{"formula": "ZrTi3Sb4", "sg": "R3", "case": "(10-11) surface, ending in Ti over Sb, Sb, Ti and Zr and, on the other side, ending in TiSb over Sb", "xc": "r²SCAN", "average surface energy of the two slab faces [J m-2]": 0.97, "mean direction-averaged surface stress (tensile positive) [N/m]": 1.7}
{"formula": "YbTl", "sg": "#221", "case": "(111) facet, terminated by Yb over Tl and, on the other side, terminated by Tl over Yb", "xc": "r²SCAN", "average surface energy of the two slab faces [J m-2]": 0.88, "mean direction-averaged surface stress (tensile positive) [N/m]": 0.9}
{"formula": "AsTeSe2", "sg": "P1", "case": "(1-10) surface, ending in half a plane of Se over TeSe and, on the other side, ending in half a plane of Se over Te", "xc": "r²SCAN+rVV10", "average surface energy of the two slab faces [J m-2]": 0.21, "mean direction-averaged surface stress (tensile positive) [N/m]": 0.0}
{"formula": "Y₂Mg₁₇", "sg": "#166", "case": "(0001) facet, terminated by 3 Mg over 3 Mg and 3 Mg and, on the other side, terminated by Mg over Y₂Mg₆", "xc": "r²SCAN", "average surface energy of the two slab faces [J m-2]": 0.79, "mean direction-averaged surface stress (tensile positive) [N/m]": 1.6}
{"formula": "tolovkite (IrSbS)", "sg": "P213", "case": "(111) surface, ending in 3 Sb over S and, on the other side, ending in 3 S over Sb", "xc": "r²SCAN", "average surface energy of the two slab faces [J m-2]": 1.71, "mean direction-averaged surface stress (tensile positive) [N/m]": 1.1}
{"formula": "Co5PtS8", "sg": "F-43m", "case": "(111) surface, ending in Pt over 3 S and, on the other side, ending in Co over Co and 3 S", "xc": "r²SCAN", "average surface energy of the two slab faces [J m-2]": 1.08, "mean direction-averaged surface stress (tensile positive) [N/m]": -0.8}
{"formula": "Sr4AgZn3", "sg": "Pmm2", "case": "(010) surface, ending in Sr2Zn2 over Sr2AgZn and, on the other side, ending in Sr2AgZn over Sr2Zn2", "xc": "r²SCAN", "average surface energy of the two slab faces [J m-2]": 0.59, "mean direction-averaged surface stress (tensile positive) [N/m]": 0.4}
{"formula": "La2Sc2Sn2O", "sg": "I4/mmm", "case": "(101) surface, ending in ScO over La and, on the other side, ending in La over Sn", "xc": "r²SCAN", "average surface energy of the two slab faces [J m-2]": 1.19, "mean direction-averaged surface stress (tensile positive) [N/m]": 1.0}